First-principles data

AlN(10-10) fully covered with Al–NH2 and N–H groups (one adsorbate per top-layer Al or N), band of the bend of NH bonded to three Al (the 4th highest in wavenumber of 4 such; one mode per cell) at the reacting site after the step N-H* + HfCl4 → N-HfCl3* + HCl, 0.9 nm² surface cell / HSE06-D3(BJ) (remark: not checked against measurements; this method's intensities are noisy here, and weak ones by twofold or more; the product may have lower forms) / infrared intensity I⊥ (per cell, field perpendicular to the surface plane): 2.7 km/mol
4H-SiC(0001), with one OH on each top Si atom, ordered monolayer of the aminosilane C6H17NSi (O-H* + R-SiMe2(NMe2) → O-SiMe2R* + HNMe2, R = ethyl), areal density 3.05 nm⁻², 1-molecule supercell / rev-vdW-DF2 (remark: not checked against measurements; on the hexagonally stacked one of this polytype's two terraces) / grafting energy per molecule from the vapour onto the ungrafted surface (favourable when negative): -0.44 eV / reaction energy per unit area relative to the uncoated surface and gas-phase molecules (negative = favorable): -1.4 eV/nm²
dissociation of adsorbed HCl into Cl* and H* on Mo(321) at a Cl precoverage of 7.2 nm⁻², supercell area of 1.11 nm² / optB88-vdW//rev-vdW-DF2 (remark: the same calculation in rev-vdW-DF2 missed its lab check on clean surfaces' barriers; the saddle has no imaginary mode on a rigid slab; any barrier to entering the layer is left out; the saddle is mainly another motion than the bond's breaking) / saddle-point energy with respect to the gaseous reactant: -0.27 eV
lone Mo ad-atom directly on InAs(110), with no layer in between / r2SCAN+rVV10 (remark: functionals disagree on its spin) / nearest As neighbor distance in the transition-state geometry of the most favorable hop: 2.48 Å / perpendicular height at the transition state for the most favourable hop, referenced to the clean surface's highest atom: 0.17 Å / net Bader charge at the saddle point of the lowest-energy hopping path: 0.38 e / size of the adatom's Hirshfeld spin moment at the activated state of the easiest hop: 3.67 μB
bare La2O3(0001) in its hexagonal polymorph, ordered monolayer of the sulfonic acid C12H26O3S (R-SO3H → RSO3* + H*, R = dodecyl, H* on a surface anion), areal density 4.99 nm⁻², 2-molecule supercell / optB88-vdW on rev-vdW-DF2 geometries (remark: this kind of calculation missed its lab check; such changes were mostly too negative; includes a rearrangement of the surface) / work function shift relative to the uncoated surface, from the vacuum potential step in the absence of band bending: -1.28 eV
Mo3Si (trimolybdenum silicide) in #223, B bound to the Mo vacancy, B coordination: 2 Si + 6 Mo / r²SCAN / minimum B-Si distance: 2.27 Å / minimum B-Mo distance: 2.30 Å / off-center displacement of B from the vacancy at the nearest ideal Mo site: 0.88 Å
Si2CN4 (silicon carbodiimide nitride) in #41, lithium substitutional on carbon / r²SCAN / no. of unpaired e⁻ (charge +3): 0.0 / no. of unpaired e⁻ (charge +2): 1 / no. of unpaired e⁻ (charge +1): 0.0 / no. of unpaired e⁻ (charge 0): 1 / no. of unpaired e⁻ (charge -1): 0.0 / no. of unpaired e⁻ (charge -3): 0.0
V_N–F complex near the Al2O3/GaN(0001) interface, Ga-face GaN(0001)/Al2O3, interface no. 1, 4.1 Å on the GaN side / HSE06 (remark: one site in one model) / total spin magnetisation in charge state +2: 0.00 μB / minimum bond length at the F atom (F–Ga bond), charge state +2: 2.181 Å / atomic charge of F in the intrinsic atomic orbital basis, charge state +2: -0.45 e
gaseous AlMe2(vinyl), name: dimethyl(vinyl)aluminium / binary-encounter-Bethe (BEB) theory on G0W0 levels//ωB97X-D3(BJ) (remark: not checked against measurements) / incident electron energy at maximum ionization cross section: 67 eV
amorphous oxide with a metal composition of In:Ga:Zn = 2:3:1, O atom (bonded to 2 In, 1 Ga and 1 Zn; 3.32 Å from the defect) at interstitial H (charge -1; as a hydroxyl; nearest metals In at 2.3 Å, Ga at 2.5 Å, Ga at 2.6 Å, Ga at 2.7 Å and Zn at 3.0 Å) / LAK on r2SCAN geometries (remark: such values missed their lab check; a learned potential made the glass; metals trap two of the electrons, and in HSE06 such forms are almost never as stable as charge +1; includes a lasting rearrangement of the glass) / ¹⁷O C_Q: 3.46 MHz
AlP in F-43m, Si on P's site at the P core of the 30° Shockley partial, Burgers vector 1/6⟨112⟩, line along ⟨110⟩, glide plane (111), core structure: glide set, with its core atoms paired along the line, one defect per 15.5 Å of line / r²SCAN (remark: this method missed its lab check in Si; includes the potential of a charged line, which depends on the cell) / dislocation binding energy for a Fermi level 1.04 eV above the valence band maximum, positive if attractive: 1.15 eV / dislocation binding energy for a Fermi level 1.38 eV above the valence band maximum, positive if attractive: 1.15 eV
Nb(CH3O)5 + NH2 → Nb(CH3O)4(HCHO) + NH3 (abstraction, gas phase) / transition-state theory with Eckart tunneling on r2SCAN-D4//ωB97X-D3(BJ) (remark: not checked against measurements; overstated, as the saddle lies below the reactants) / log₁₀ of the rate coefficient in cm³ molecule⁻¹ s⁻¹ at 100 °C in the high-pressure limit: -9.4 / log₁₀ of the rate coefficient in cm³ molecule⁻¹ s⁻¹ at 200 °C in the high-pressure limit: -10.0 / log₁₀ of the rate coefficient in cm³ molecule⁻¹ s⁻¹ at 300 °C in the high-pressure limit: -10.6 / log₁₀ of the rate coefficient in cm³ molecule⁻¹ s⁻¹ at 400 °C in the high-pressure limit: -11.0
Al(C2H5)3* → Al(C2H5)2* + C2H5* on Al/Al3Ti(110) (Al-terminated substrate, 17.1 added Al/nm²), supercell area of 1.4 nm² / harmonic transition-state theory on RPBE//rev-vdW-DF2 (remark: the surface itself rearranges; may be too fast, as any rise to the separated fragments isn't counted) / log10 of the reactive sticking probability at 300 °C: -8.3
the gas-phase ligand exchange InCl3 + Si(CH3)3(N(CH3)2) → In(N(CH3)2)Cl2 + SiCl(CH3)3 / ωB97M-V//ωB97X-D3(BJ) / Eckart tunnelling factor κ at 100 °C for the highest TS: 1 / Eckart tunnelling factor κ at 200 °C for the highest TS: 1 / Eckart tunnelling factor κ at 300 °C for the highest TS: 1 / Eckart tunnelling factor κ at 400 °C for the highest TS: 1
Ge(100)-(2×1), with one Cl on each dimer atom, after adsorbing 18.8 O per nm², removal of one surface atom as GeCl(g), 1.28 nm² cell / r2SCAN+rVV10 (remark: not checked against measurements; a rebuilt layer, which a real surface needn't reach; an upper bound) / energy required for removal at the least strongly held site found, any ligands being taken from the surface: 3.47 eV
reaction NiCl2* → NiCl* + Cl* on Ni-terminated δ-Ni2Si(100) (axes b < a < c) precovered with 9.6 O per nm², supercell area of 1.05 nm² / harmonic transition-state theory on r2SCAN+rVV10//rev-vdW-DF2 (remark: the same calculation in rev-vdW-DF2 missed its lab check on clean surfaces' barriers; the surface itself rearranges; an adsorbed state may be short-lived; it may split as it lands; the layer has a lower arrangement that the search missed; the barrier may be too high, as the path starts above the reactants' lowest state; the layer rearranges into a higher form than its reference, and a lower one may exist; may include a further rebuilding of the surface; the saddle is mainly another motion than the bond's breaking) / lg(k_fwd/s⁻¹) at 200 °C: 9.2 / lg(k_fwd/s⁻¹) at 300 °C: 9.7 / lg(k_fwd/s⁻¹) at 400 °C: 10.1
*CHNH → *HCN + *H on Ni2Al3(10-11) (Al-terminated) / rev-vdW-DF2 (remark: this method missed its lab check) / activation energy from the adsorbed reactant: 1.84 eV
GaN(10-10) with one NH2 on each top Ga and one H on each top N, after adsorption of 6.1 HCl per nm², 0.99 nm² supercell / r2SCAN+rVV10 (remark: from a provisional projection) / bond-averaged H-N ICOHP for added H atoms with N coordination number 1: -8.45 eV / mean H-N bond order (ICOBI) for added H bonded to 1 N: 0.79
lone H ad-atom on Ag(100) / transition-state theory on RPBE with r2SCAN+rVV10's prefactor (remark: the same calculation in r2SCAN+rVV10 missed its lab check on barriers; only a scale, as the barrier is under 3 kT) / adatom hop rate per path along the easy diffusion direction at 25 °C: 2.6e+11 s⁻¹ / adatom hop rate per path along the easy diffusion direction at 100 °C: 4.3e+11 s⁻¹ / adatom hop rate per path along the easy diffusion direction at 250 °C: 7.3e+11 s⁻¹ / adatom hop rate per path along the easy diffusion direction at 400 °C: 9.2e+11 s⁻¹
gaseous InMe2(OH2), name: aquadimethylindium / G0W0@ωB97X-D3(BJ)//ωB97X-D3(BJ) (remark: not checked against measurements) / IE of occupied level 7, numbered from the top with degenerate levels merged: 13.4 eV / IE of occupied level 8, numbered from the top with degenerate levels merged: 13.5 eV / IE of occupied level 9, numbered from the top with degenerate levels merged: 13.6 eV / IE of occupied level 10, numbered from the top with degenerate levels merged: 14.0 eV / IE of occupied level 11, numbered from the top with degenerate levels merged: 15.8 eV / IE of occupied level 12, numbered from the top with degenerate levels merged: 19.8 eV
wurtzite zinc oxide in #186, copper-lithium pair (Cu_Zn–Li_i), charge +1, C1 symmetry, local vibrational mode: the highest of 2, mainly a stretch of O-Li / r²SCAN (remark: may lie within the host's longitudinal optical band) / fraction of the mode's kinetic energy localized on the defect's Li atom: 0.38 / mode kinetic energy fraction on O at 1.88 Å from the defect's Li: 0.34 / inclination to the c axis of the motion of the lithium atom in the defect: 66 °
amorphous form of In2O3, In atom (bonded to 6 O; 3.69 Å from the defect) at interstitial H (charge -1; as H on metal; nearest metals In at 1.9 Å, In at 2.8 Å, In at 2.8 Å, In at 3.1 Å and In at 3.5 Å) / r²SCAN (remark: not checked against measurements; a learned potential made the glass; usually not the lowest form at this charge; without the cell's charged background, about 0.2 eV higher per unit of positive charge; with the core hole its sign may differ) / initial-state contribution to the In 1s binding energy shift from the average over In atoms in the defect-free film: -0.27 eV / defect-induced initial-state shift in the In 1s binding energy of the same atom: 0.03 eV
monoclinic ZrO2 in P21/c, La on Zr's site next to Ta on Zr's site, charge +1, spin 1/2, about C1 symmetry, nucleus: Ta with 7 O at 1.90 to 2.33 Å, part of the defect, 2.12 Å from the atom with the most spin / DD-PBE0 on HSE06 geometries (remark: transition-metal guests' couplings missed their lab check; a lower, rearranged state exists; the PAW potential made test molecules' isotropic parts too large; the isotropic part lacks core polarization) / isotropic hyperfine coupling constant of ¹⁸¹Ta: -63.4 MHz
Si(100)-(2×1), with one H on each dimer atom, after adding 5.1 HF per nm², one impact of a neutral 25 eV Ar atom, θi = 0°, b = 1.55 Å from F at +0.4 Å and 1.44 Å from Si at −0.5 Å relative to the top, T_slab = 0 K, at max force on the projectile / r2SCAN molecular dynamics (remark: one trajectory, not a mean) / total force on the impinging particle: 12.4 eV/Å / distance between the projectile and the nearest F atom: 1.91 Å / depth of the incident particle beneath the highest host atom (negative when above): -1.06 Å / instantaneous projectile kinetic energy: 19.49 eV